DFT results

formula & case & method & remark & shortest Ru-Ni distance from the solute [Å] & shortest Ru-Al distance from the solute [Å] & Bader charge of the Ru solute [e] & Hirshfeld magnetic moment of the Ru solute [μB] & Voronoi volume of the Ru solute [Å³] \\
\hline
Ru on the Al site at the coincidence interface between NiAl(110) and O-terminated α-quartz SiO$_{2}$(0001) & optimal segregation site, A = 1.74 nm² per solute, coincidence lattice of 15:8 surface meshes, azimuthal rotation 30°, SiO$_{2}$ strained by 2.9% and 0.8% & r2SCAN & an idealized interface, with no sites tried inside the SiO2; the partner has distorted & 2.38 & 2.61 & -0.94 & 0.00 & 12.0 \\